Computed values

[DFT (PBEsol)] TiO2 in Pnma, #62: computed bandgap = 2.9 eV [experimental value: TiO2 (phase not stated): band gap = 3.0 eV (298 K)]